{"compound": "TiNb2Ge2", "space_group": "P4/mbm", "method": "PBEsol", "calculated VBM–CBM gap [eV]": 0.00}
{"compound": "SrGeSe3", "space_group": "C2/m, no. 12", "method": "MS-B86bl", "effective mass of electrons [m₀]": 0.25}
{"compound": "BaCaGa(1 0 1) surface", "space_group": "P4/nmm, no. 129", "system": "8.6 Å film", "method": "PBEsol", "near-Fermi-level density of states (DOS, window half-width ≈ 0.2 eV) [states/eV per atom]": 1.580}
{"compound": "InGaWO6(1 0 0) surface", "space_group": "P-421m, no. 113", "system": "9.4 Å film", "method": "HISS+SOC", "conduction band minimum below the vacuum level [eV]": 5.37}